First-principles data

PBEsol+DMFT gives a substitutional W impurity at the Ni site (site 1 of 2) in Ba1 Ni4 O8 (space group R-3m) (6.25% W) a max. long-lived d moment (PM state) of 1.197 Bohr magnetons and a largest instantaneous d-shell magnetic moment of 1.496 Bohr magnetons.
PBEsol+DMFT gives Cu3 Ni1 Ru5 (space group Imm2) a max. long-lived d moment (PM state) of 0.200 Bohr magnetons, a largest instantaneous d-shell magnetic moment of 1.591 Bohr magnetons and a m*/m_band of 1.305.
PBEsol+DMFT gives Mo3 Se2 Te6 W1 (space group Cm) a max. long-lived d moment (PM state) of 0.089 Bohr magnetons and a largest instantaneous d-shell magnetic moment of 1.787 Bohr magnetons.
PBEsol+DMFT gives Co7 Pt1 (space group Immm) a max. long-lived d moment (PM state) of 1.119 Bohr magnetons, a largest instantaneous d-shell magnetic moment of 1.740 Bohr magnetons and a m*/m_band of 2.663.
PBEsol+DMFT gives C1 Nb2 Se2 (space group C2/m) a max. long-lived d moment (PM state) of 0.090 Bohr magnetons, a largest instantaneous d-shell magnetic moment of 1.671 Bohr magnetons and a m*/m_band of 1.057.
PBEsol+DMFT predicts that the (010) face of Al1 B1 Mn1 (space group C2/m) (8.7 Å film) has a max. long-lived d moment (PM state) of 2.478 Bohr magnetons and a largest instantaneous d-shell magnetic moment of 2.918 Bohr magnetons.
PBEsol+DMFT predicts that a neutral Sr antisite on the Ba site in Ba1 Co1 O6 Sr1 W1 (space group F-43m) (40-atom cell) (remark: not the ground state) has a max. long-lived d moment (PM state) of 2.844 Bohr magnetons and a largest instantaneous d-shell magnetic moment of 2.879 Bohr magnetons.
PBEsol+DMFT gives CrB-type nickel monoboride a max. long-lived d moment (PM state) of 0.000 Bohr magnetons and a largest instantaneous d-shell magnetic moment of 1.054 Bohr magnetons.
PBEsol+DMFT gives Ge1 Ni6 Rh8 Sn1 (space group Cmmm) a max. long-lived d moment (PM state) of 0.259 Bohr magnetons, a largest instantaneous d-shell magnetic moment of 1.230 Bohr magnetons and a m*/m_band of 1.489.
PBEsol+DMFT predicts that a substitutional Si impurity at the Ge site in C38-type manganese aluminum germanide (1 in 8) has a max. long-lived d moment (PM state) of 1.883 Bohr magnetons and a largest instantaneous d-shell magnetic moment of 2.531 Bohr magnetons.
PBEsol+DMFT predicts that the (100) face of Ge1 La1 O1 Rh1 (space group P4/nmm) (8.2 Å film) has a max. long-lived d moment (PM state) of 0.054 Bohr magnetons and a largest instantaneous d-shell magnetic moment of 1.196 Bohr magnetons.
PBEsol+DMFT predicts that S4 Sn3 Te4 V1 (space group P3m1) has a max. long-lived d moment (PM state) of 1.615 Bohr magnetons and a largest instantaneous d-shell magnetic moment of 2.375 Bohr magnetons.
PBEsol+DMFT predicts that La1 Mg1 Ni2 P2 (space group P-3m1) has a max. long-lived d moment (PM state) of 0.070 Bohr magnetons, a largest instantaneous d-shell magnetic moment of 0.950 Bohr magnetons and a m*/m_band of 1.220.
PBEsol+DMFT predicts that Cu2 Ni1 (space group P-3m1) has a max. long-lived d moment (PM state) of 0.197 Bohr magnetons, a largest instantaneous d-shell magnetic moment of 1.000 Bohr magnetons and a m*/m_band of 1.727.
PBEsol+DMFT predicts that Ta substituting for Nb in 3R-NbSe2 (space group R3m) (25% Ta) has a max. long-lived d moment (PM state) of 0.250 Bohr magnetons and a largest instantaneous d-shell magnetic moment of 1.706 Bohr magnetons.
PBEsol+DMFT predicts that the (001) face of Ni4 P2 Ta1 (space group P4_2/mnm) (7.0 Å film) has a max. long-lived d moment (PM state) of 0.118 Bohr magnetons, a largest instantaneous d-shell magnetic moment of 0.995 Bohr magnetons and a m*/m_band of 1.389.
PBEsol+DMFT gives a substitutional Cr impurity at the Ge site in GeS2 (germanium(IV) sulfide) (space group P4_2/nmc) (1 in 8) a max. long-lived d moment (PM state) of 2.032 Bohr magnetons and a largest instantaneous d-shell magnetic moment of 2.510 Bohr magnetons.
PBEsol+DMFT predicts that a substitutional Sn impurity at the Ge site in Co1 Ge1 Ir1 Mn1 (space group F-43m) (25% Sn) has a max. long-lived d moment (PM state) of 3.629 Bohr magnetons and a largest instantaneous d-shell magnetic moment of 3.772 Bohr magnetons.
PBEsol+DMFT predicts that Al5 Ni1 Sc1 (space group P4/mmm) has a max. long-lived d moment (PM state) of 0.027 Bohr magnetons, a largest instantaneous d-shell magnetic moment of 0.949 Bohr magnetons and a m*/m_band of 1.026.
PBEsol+DMFT gives Co4 Ni2 Pd1 (space group Cm) a max. long-lived d moment (PM state) of 1.304 Bohr magnetons, a largest instantaneous d-shell magnetic moment of 1.780 Bohr magnetons and a m*/m_band of 2.844.
PBEsol+DMFT predicts that As1 Co1 Pd5 (space group P4/mmm) has a max. long-lived d moment (PM state) of 1.932 Bohr magnetons and a largest instantaneous d-shell magnetic moment of 2.022 Bohr magnetons.
PBEsol+DMFT predicts that a substitutional W impurity at the Al site in B2 iron monoaluminide (1 in 16) has a max. long-lived d moment (PM state) of 0.607 Bohr magnetons and a largest instantaneous d-shell magnetic moment of 1.730 Bohr magnetons.
PBEsol+DMFT gives the (10-10) face of In2 Ta1 Ti3 (space group P-3m1) (12.1 Å film) a max. long-lived d moment (PM state) of 0.346 Bohr magnetons, a largest instantaneous d-shell magnetic moment of 1.701 Bohr magnetons and a m*/m_band of 1.207.
PBEsol+DMFT predicts that a substitutional Zr impurity at the Ti site (next to 8 Mn) in Fe1 Mn3 Ti4 (space group P4/mmm) (1 in 16) has a max. long-lived d moment (PM state) of 0.931 Bohr magnetons and a largest instantaneous d-shell magnetic moment of 2.201 Bohr magnetons.